Calculated properties

ZnSe6 (space group C2); DFT (r2SCAN); computed minimum direct band gap 1.58 eV